reaction HfF(OH)3(g) + e⁻ → Hf(OH)3⁺(g) + F(g) + 2e⁻ | CCSD(T)//ωB97X-D3(BJ) (remark: not checked against measurements) | 0 K thermochemical threshold energy: 13.38 eV
β-Si3N4 (0001) facet functionalized with NH2 at 6.0/nm² and NH at 6.0/nm², Cl atom (in Cl3Hf; bonded to Hf; accepting an H bond from N; one of 2 alike) of the adsorbed product of the step N-H* + HfCl4 → N-HfCl3* + HCl, coverage 0.67 per nm² | r²SCAN ΔSCF on r²SCAN+rVV10 geometries (remark: not checked against measurements; the product may have lower forms) | Cl 2p3/2 XPS chemical shift referenced to the Cl atom bonded to Hf in the free HfCl4 molecule: -4.55 eV | initial-state Cl 2p3/2 chemical shift referenced to Hf-bonded Cl in the free HfCl4 molecule: -3.47 eV | final-state relaxation contribution to the Cl 2p3/2 chemical shift from chlorine bonded to hafnium in the free HfCl4 molecule: -1.08 eV
the gas-phase dissociation AlCl(SH) → AlCl + SH | PBE0-D3(BJ)//ωB97X-D3(BJ) (remark: not checked against measurements) | BDE(0 K): 2.15 eV
dissociative (e,2e) reaction of gas-phase RuBr leading to Br⁺ and atomic Ru | ωB97M-V//ωB97X-D3(BJ) (remark: not checked against measurements; an atom's spin-orbit lowering may be too small) | 0 K thermochemical threshold energy: 15.10 eV
reaction Ru(C6H6)(chd)(g) + 2 H2(g) → Ru(s) + C6H6(g) + 3 C2H4(g), chd: 1,3-cyclohexadiene | r²SCAN+rVV10//rev-vdW-DF2 (remark: this method missed its lab check, putting depositions too far uphill) | ΔE_rxn (electronic): -0.30 eV | reaction Gibbs energy at 200 °C with all gaseous species at partial pressures of 1 bar: -1.31 eV | reaction Gibbs energy at 300 °C with all gaseous species at partial pressures of 1 bar: -1.56 eV | reaction Gibbs energy at 400 °C with all gaseous species at partial pressures of 1 bar: -1.79 eV
bare Rh(111), Cl atom (in Cl2Si; bonded to Si; one of 2 alike) of reacted Si2Cl6 (split into 2 × Cl2Si (on Rh) and 2 × Cl (on Rh)), coverage 1.01 per nm² | r²SCAN ΔSCF on r²SCAN+rVV10 geometries (remark: its lab check passed, but had no case like this; other products may be lower) | Cl 2p3/2 BE (vs. EF, one-point calibration to experiment): 198.90 eV
amorphous In-Ga oxide (In:Ga = 1:1), In atom (bonded to 7 O at 2.12 to 2.40 Å), defect-free, quenched sample 4 | r²SCAN with semicore states (remark: such values missed their lab check, which had only other elements; a learned potential made the glass) | C_Q (e²qQ/h) of ¹¹⁵In: -194 MHz
H-containing amorphous SiBCN (8 at.% H, simulated as Si28B24N54C8H10), reaction B-C + HF → B-F + H-C of one molecule with one B-C bond, at one 1.61 Å bond picked as typical, with the attacked B bonded to 2 N and 1 C, and the leaving C to 1 B and 3 Si at angles of 102°, 110° and 132° to the bond | transition-state theory on r²SCAN+rVV10 (remark: not checked against measurements; the glass is a bond-switching model; this glass's gap and easiest reactions may be those of defects; no tunnelling or back reaction) | log10 of the reaction rate constant k in s⁻¹ at 400 °C, starting from the molecular precursor state beside the bond: -1.6 | log10 of the reaction rate per bond in s⁻¹ at 400 °C, in equilibrium with the gas at 1 bar: -3.4 | log10 of the reaction rate constant k in s⁻¹ at 900 °C, starting from the molecular precursor state beside the bond: 4.5 | log10 of the reaction rate per bond in s⁻¹ at 900 °C, in equilibrium with the gas at 1 bar: 0.6
dissociative ionization of gaseous SnH3(SiH3) by electron impact to give SnH3 + SiH3⁺ + 2 e⁻ | CCSD(T)//ωB97X-D3(BJ) (remark: not checked against measurements) | 0 K thermochemical threshold energy: 10.93 eV
fluorine substituting for oxygen in amorphous InGaZnO4, at an O site originally bonded to Ga at 1.81 Å, Zn at 2.00 Å, In at 2.10 Å, Fermi level at the conduction band minimum, against ½F2 and ½O2 | DFT (r2SCAN) (remark: a learned potential made the glass; not checked against measurements; one site in one model; in a larger cell the conduction band may take its electrons; includes a lasting rearrangement of the glass) | defect formation energy, q = -1: 1.09 eV
ZnO(0001) (wurtzite, hydroxylated, bridging OH 5.6/nm²), band of the symmetric C-H stretch of CH3 bonded to Si (3 modes per cell) at the reacting site after the step O-H* + SiMe3(NMe2) → O-SiMe3* + HNMe2, 1.1 nm² cell | rev-vdW-DF2 (remark: the slab has an unscreened polarization field; the product may have lower forms) | average bond length for the stretching mode: 1.104 Å
amorphous oxide with a metal composition of In:Ga:Zn = 1:3:6, 9 O atoms (those within 4 Å of the defect) at interstitial H (charge -1; as H on metal; nearest metals Zn at 1.6 Å, Zn at 1.7 Å, Ga at 2.3 Å, Zn at 2.9 Å and Zn at 3.0 Å) | DFT (r2SCAN) (remark: not checked against measurements; a learned potential made the glass; usually not the lowest form at this charge; without the cell's charged background, about 0.2 eV higher per unit of positive charge) | initial-state ⟨EB(defect) − EB(no defect)⟩ for the O 1s level of the same atoms: 0.07 eV
pristine TiN(100), full inhibitor layer of 1,2-ethanedithiol (bound by ethanedithiol → C2H5S2* + ½ H2), 1.78 nm² cell, 3.4 molecules per nm² | optB88-vdW//r²SCAN+rVV10 (remark: r2SCAN+rVV10 missed its lab check on layers' densities and losses) | total reaction energy of the layer divided by its number of molecules: -1.98 eV | reaction energy of re-inserting the least stable molecule into the layer: -1.92 eV
gaseous MoI3, name: molybdenum triiodide | B2GP-PLYP-D3(BJ)//ωB97X-D3(BJ) (remark: not checked against measurements; spin-contaminated) | vertical IE: 7.92 eV
free-standing (0001) film of 5 cation layers cut from layered hexagonal (P63/mmc) AlN, indexed on a 3.3 × 3.3 × 4.1 Å cell, bare | r²SCAN+rVV10 (remark: the same calculation in HSE06 missed its lab check; the k-mesh can miss a band edge) | IP (bulk VBM, average of both sides): 5.02 eV
amorphous indium gallium oxide (1:5 In:Ga) with one O replaced by F, at an O site originally bonded to Ga at 1.85 Å, Ga at 1.90 Å, Ga at 1.91 Å | hybrid DFT (HSE06) (remark: a learned potential made the glass; not checked against measurements; one site in one model) | ΔE for filling V_O with ½F2 (q = 0 → +1, EF = E_CBM, negative if favorable): -3.67 eV | ΔE for filling V_O with ½F2 (q = +2 → +1, EF = E_CBM, negative if favorable): -4.21 eV
a-In2O3, O atom (bonded to 4 In; to 3 In without the defect; 2.83 Å from the defect) at an O vacancy holding two H (charge 0; as two H on metals; the missing O was bonded to 4 In; nearest metals In at 2.0 Å, In at 2.1 Å, In at 2.9 Å, In at 3.2 Å and In at 3.6 Å) | DFT (r2SCAN) (remark: such values missed their lab check; a learned potential made the glass; the structure isn't a minimum in HSE06) | ¹⁷O C_Q: 3.47 MHz | EFG tensor asymmetry: 0.43
the aqueous cleavage of the Hf-O bond of Hf(OH)3-OTi(OH)3 (a cluster model of doped or mixed HfO2) by OH⁻, 3 further explicit waters, etchant at 1 mol/L, hydrolysis | PBE0-D3(BJ)/SMD//B3LYP-D4 (remark: this method missed its lab check; includes the metal's uptake of water; the metal may hold too few waters; forms with a further bridge, which can be much lower, were left out) | Gibbs free energy of association of the separated reactants into the reactant complex at 25 °C: -79.0 kJ mol⁻¹ | free energy change from the separate reactants to the Hf-O bond-breaking transition state at 25 °C: -14.9 kJ mol⁻¹ | relative Gibbs energy of the post-reaction complex (25 °C, separated reactants as zero): -42.8 kJ mol⁻¹
a-SiOₓ (x = 1.75, Si40O70 model), one H2 molecule, at one cell's bottleneck, in a ring of 8 Si and 7 O atoms, centred 2.19 Å from the nearest atom of the undisturbed glass, closest contact H to O 2.22 Å | r²SCAN on r²SCAN+rVV10 geometries (remark: not checked against measurements; the glass is a bond-switching model) | overall permeation barrier along the optimal minimum-energy path (MEP) through the glass, referenced to the isolated gas species: 0.48 eV | overall diffusion barrier along the optimal minimum-energy path (MEP) through the glass, referenced to the lowest-energy site: 0.53 eV
methylated amorphous SiO2 with 2.8 × 10¹⁴ Si-CH3/cm² and 1.4 × 10¹⁴ OH/cm² (SiOCH model), reaction [C7H5O2]* + Ru(tmm)(CO)3 → [C7H5O2]Ru(tmm)(CO)2* + CO (Ru(tmm)(CO)3 = tricarbonyl(trimethylenemethane)ruthenium) at a full inhibitor layer of benzoic acid (bound by PhCOOH + OH* → C7H5O2* + H2O; 0.7 per nm²), 1.45 nm² cell, gas at 10 Pa | transition-state theory on rev-vdW-DF2//r²SCAN+rVV10 (remark: not checked against measurements; an unconfirmed saddle; one patch of a glass that a learned potential made; the slab may have a lower form; with estimated vibrations) | log10 of the first-order rate constant for reaction of the adsorbed species, in s⁻¹, at 250 °C: -5.1
Si(100)-(2×1), with one H on each dimer atom, Hf atom (in HfI3; bonded to 3 I, and to Si of the surface) of the adsorbed product of the step Si-H* + HfI4 → Si-HfI3* + HI, coverage 0.85 per nm² | r²SCAN ΔSCF on r²SCAN+rVV10 geometries (remark: not checked against measurements; the product may have lower forms; less sure, as electrons probably drifted into a level that the hole pulls down; less sure for a transition metal in a compound) | Hf 4f7/2 binding energy shift relative to Hf bonded to 4 I in gas-phase HfI4: -1.93 eV | Hf 4f7/2 BE shift due to final-state effects, referenced to Hf with 4 bonded I neighbors in HfI4 vapor: -1.62 eV
amorphous indium-zinc oxide (1:5 In:Zn), Zn atom (bonded to 5 O; 3.44 Å from the defect) at interstitial H (charge -1; as H on metal; nearest metals Zn at 1.7 Å, Zn at 1.9 Å, In at 2.5 Å, Zn at 2.6 Å and Zn at 2.7 Å) | DFT (r2SCAN) (remark: not checked against measurements; a learned potential made the glass; usually not the lowest form at this charge; without the cell's charged background, about 0.2 eV higher per unit of positive charge; with the core hole its sign may differ) | Zn 1s binding energy shift in the initial-state approximation, relative to the Zn mean in the pristine film: -0.63 eV | initial-state Zn 1s core-level binding energy shift relative to the same atom in the defect-free structure: -0.13 eV
substitutional F at the O site in a-InGaZnO with In:Ga:Zn = 5:1:3, at an O site originally bonded to Zn at 1.91 Å, Zn at 1.98 Å, In at 2.16 Å, In at 2.23 Å | HSE06 (relaxed in HSE06) (remark: a learned potential made the glass; not checked against measurements; one site in one model) | E_CBM - E(+/-): -1.55 eV
Si-Ge bond oxidation in an aqueous medium with HO2⁻ as the oxidant (SiGe represented by a Si(GeH3)2(OH)-GeH3 cluster), 3 further explicit waters, etchant at 1 mol/L, multistep oxidation | ωB97M-V/C-PCM//B3LYP-D4 (remark: this method missed its lab check; the change with temperature is unreliable; ωB97M-V's barriers for Ge and SiGe are far above those from measured etch rates) | log₁₀(k_TST/s⁻¹) per bond (80 °C, [etchant] = 1 M): 7.7
amorphous HfO2 with 6.7×10¹⁴ OH/cm², reaction [C4H10O3Si]H* + HfCp(NMe2)3 → [C4H10O3Si]Hf(C5H5)(NMe2)2* + HNMe2 (HfCp(NMe2)3 = (cyclopentadienyl)tris(dimethylamido)hafnium) at a full inhibitor layer of butyltrihydroxysilane (bound by Si(nBu)(OH)3 + OH* → SiC4H11O3* + H2O; 4.2 per nm²), less one molecule per cell,, 1.19 nm² cell, gas at 10 Pa | transition-state theory on HSE06-D3(BJ)//r²SCAN+rVV10 (remark: not checked against measurements; an unconfirmed saddle; one patch of a glass that a learned potential made; the reference layer relaxed to a lower form; the separated products may be too high; with estimated vibrations) | log10 of the site-normalized net reaction rate in s⁻¹ at 150 °C, with competing channels neglected: 3.6 | log10 of the site-normalized net reaction rate in s⁻¹ at 250 °C, with competing channels neglected: 2.1 | log10 of the site-normalized net reaction rate in s⁻¹ at 350 °C, with competing channels neglected: 1.1
nickel (space group Fm-3m), adsorbed S* on the (111) facet, unreconstructed, with the B step (close-packed, with a triangular microfacet), on the vicinal (332) surface with terraces 11.3 Å wide, one S per 7.3 Å of step, with S at the step, bonded to 1 Ni of the step's foot, 2 Ni of the step's edge and 2 Ni of the terrace | RPBE on rescaled PBEsol geometries (remark: not checked against measurements) | E − E(most stable terrace site): -0.24 eV
Hf-Cu-Pb compound Hf5CuPb3 (space group P63/mcm) | DFT (r2SCAN) | lattice parameter along the a axis: 8.663 Å | lattice parameter c: 5.853 Å
the gas-phase dissociation MoOBr3 → MoOBr2 + Br | B2GP-PLYP-D3(BJ)//ωB97X-D3(BJ) (remark: not checked against measurements) | BDE(0 K): 2.97 eV
orthorhombic yttrium fluoride (space group Pnma), Sn at the Y position (Sn(Y)) | G0W0@r²SCAN + r²SCAN relaxation energies (remark: the carriers may be the host's own; a charge may not be stable; the host's gap may be too narrow; not converged with the cell's size; not checked against measurements) | E(-/2-) - E_VBM: 10.81 eV | E(2-/3-) - E_VBM: 10.67 eV
short-circuited SrRuO3/BaTiO3/SrRuO3 (001) capacitor with a tetragonal P4mm film and SrO-terminated electrodes, 13 cation planes thick, ending in TiO2, cubic perovskite SrRuO3 strained to fit the film, abrupt single-domain model | r²SCAN+rVV10 (remark: not checked against measurements) | min. principal electrode strain for lattice matching to the film (tensile > 0): 1.2 % | higher principal misfit strain in the electrode fitted to the film (+ tensile, − compressive): 1.2 %
gaseous PH(iPr)⁻, singlet, anion of: hydrido(isopropyl)phosphorus | ωB97X-D3(BJ) | E_ZPE: 2.748 eV
AuCd3 (space group P63cm), r2SCAN structure | DFT-PBEsol | Fermi velocity averaged over the Fermi surface: 12.0 ×10⁵ m/s